Calculated properties

## Cs1 I3 Yb1 in #62
r2SCAN+rVV10 shifted to the HSE06 gap results
direct-transition absorption onset at α = 1 × 10⁴ cm⁻¹: 3.54 eV
calculated absorption onset relative to the band gap: 0.03 eV
direct-transition absorption onset at α = 10 × 10⁴ cm⁻¹: 3.77 eV
direct absorption coefficient at 589 nm: 0.00 per μm
theoretical maximum power conversion efficiency of a 0.5 μm thick solar cell from direct absorption: 1.1 %

## Al1 Li4 O8 Rh3 in #166
r2SCAN shifted to the HSE06 gap results
direct-transition absorption onset at α = 1 × 10⁴ cm⁻¹: 3.61 eV
calculated absorption onset relative to the band gap: 0.25 eV
direct-transition absorption onset at α = 10 × 10⁴ cm⁻¹: 3.78 eV
direct absorption coefficient at 589 nm: 0.00 per μm
theoretical maximum power conversion efficiency of a 0.5 μm thick solar cell from direct absorption: 1.0 %

## Ca2 Ga1 O6 Ta1 in #12
r2SCAN shifted to the HSE06 gap results
direct-transition absorption onset at α = 1 × 10⁴ cm⁻¹: 6.16 eV
calculated absorption onset relative to the band gap: 0.44 eV
direct-transition absorption onset at α = 10 × 10⁴ cm⁻¹: 6.35 eV
direct absorption coefficient at 589 nm: 0.00 per μm
theoretical maximum power conversion efficiency of a 0.5 μm thick solar cell from direct absorption: 0.0 %

## Ni1 O12 Re2 Sr4 in #166
r2SCAN+U shifted to the HSE06 gap results
direct-transition absorption onset at α = 1 × 10⁴ cm⁻¹: 3.19 eV
calculated absorption onset relative to the band gap: 0.05 eV
direct-transition absorption onset at α = 10 × 10⁴ cm⁻¹: 3.37 eV
direct absorption coefficient at 589 nm: 0.00 per μm
theoretical maximum power conversion efficiency of a 0.5 μm thick solar cell from direct absorption: 2.9 %

## C6H6N2O in P21/c
r2SCAN+rVV10 shifted to the HSE06 gap results
direct-transition absorption onset at α = 1 × 10⁴ cm⁻¹: 4.71 eV
calculated absorption onset relative to the band gap: 0.09 eV
direct-transition absorption onset at α = 10 × 10⁴ cm⁻¹: 5.19 eV
direct absorption coefficient at 589 nm: 0.00 per μm
theoretical maximum power conversion efficiency of a 0.5 μm thick solar cell from direct absorption: 0.0 %

## F4 Sr1 Zn1 in #140
r2SCAN shifted to the HSE06 gap results
direct-transition absorption onset at α = 1 × 10⁴ cm⁻¹: 8.25 eV
calculated absorption onset relative to the band gap: 1.36 eV
direct-transition absorption onset at α = 10 × 10⁴ cm⁻¹: 8.60 eV
direct absorption coefficient at 589 nm: 0.00 per μm
theoretical maximum power conversion efficiency of a 0.5 μm thick solar cell from direct absorption: 0.0 %

## Cr1 H1 La1 O5 in #14
r2SCAN shifted to the HSE06 gap results
direct-transition absorption onset at α = 1 × 10⁴ cm⁻¹: 4.17 eV
calculated absorption onset relative to the band gap: 0.24 eV
direct-transition absorption onset at α = 10 × 10⁴ cm⁻¹: 4.34 eV
direct absorption coefficient at 589 nm: 0.00 per μm
theoretical maximum power conversion efficiency of a 0.5 μm thick solar cell from direct absorption: 0.0 %

## Ba1 F6 Sr1 V1 in #163
r2SCAN+U shifted to the HSE06 gap results
direct-transition absorption onset at α = 1 × 10⁴ cm⁻¹: 4.91 eV
calculated absorption onset relative to the band gap: 1.87 eV
direct-transition absorption onset at α = 10 × 10⁴ cm⁻¹: 9.04 eV
direct absorption coefficient at 589 nm: 0.00 per μm
theoretical maximum power conversion efficiency of a 0.5 μm thick solar cell from direct absorption: 0.0 %